First-principles data

In2Ga2N3As in P3m1, (11-20) surface, 5.3 Å film / HSE06 / theoretical band gap: 1.09 eV
orthorhombic AsBaF in Cmcm, (001) surface, thickness t = 10.8 Å / vdW-DF (remark: doubtful) / work function: 2.45 eV
monoclinic magnesium rhodium aluminum germanide (Mg2RhAl4Ge2) in C2/m / PBEsol / density of states within about 0.4 eV of the Fermi level: 0.262 states/eV per atom
InNTi2 MAX phase, (10-10) surface, thickness t = 7.9 Å / r2SCAN / mean distance to the nearest neighbour: 2.268 Å / distance between the film's outermost nuclei: 7.652 Å / shortest distance between two atoms: 2.003 Å
tetragonal I3NaO8 in P-4 / HSE06 / lattice constant a: 8.243 Å / lattice constant c: 5.849 Å
tetragonal La2Pt2Mg intermetallic in P4/mbm / HSE06 / density of states within about 0.4 eV of the Fermi level: 0.616 states/eV per atom
hexagonal Ni3InSn5 intermetallic in P6/mmm, neutral vacancy on the Sn sublattice (V(Sn)) (next to 6 Ni), pure-element reservoirs, 27-atom supercell / PBEsol (remark: doubtful: it relaxed to a cell whose proportions differ from the given one's by over 8%) / defect formation energy: 2.35 eV
Y5Ir2 in P-1, Cu substituting for Ir, 1 in 8 / PBEsol / density of states within about 0.4 eV of the Fermi level: 1.040 states/eV per atom
monoclinic O6PdSr2Te in C2/m / r2SCAN / energy of formation: -1.98 eV/atom
Zr6PdBi2 in P31m, Cd substituting for Bi, 1 in 6 / PBEsol / density of states within about 0.4 eV of the Fermi level: 0.890 states/eV per atom
monoclinic BeCd3HgSTe4 in Pm / PBEsol / energy of formation: -0.30 eV/atom
orthorhombic cesium potassium bromide (CsK2Br3) in Immm / r²SCAN+D4 / theoretical smallest direct gap: 4.928 eV
tetragonal platinum gold antimonide (Pt12AuSb3) in P4/mmm, neutral native Sb interstitial (Sb(i)), pure-element reservoirs, 32-atom supercell / r²SCAN+SOC (remark: doubtful: the cell's symmetry or starting geometry may have kept it from a lower structure) / defect formation energy: 6.87 eV
tetragonal MgPt4Pd4 intermetallic in I4/mmm / MACE-MPA-0 (machine-learned potential) / lowest optical phonon at the zone centre (negative if imaginary): 82.66 cm⁻¹
monoclinic Nb10LiGa7 intermetallic in Cm, long dopant–dopant distance / PBEsol (remark: doubtful: the cells may differ in a second way, such as a distortion that only some of them made, so their differences needn't come from the stated change) / interaction energy of the pair (negative for attraction): -0.970 eV
anatase HfO2, (110) surface, thickness t = 4.2 Å / r2SCAN / electron affinity: 2.16 eV; vs expt.: HfO2 (phase not stated): electron affinity 2.5 eV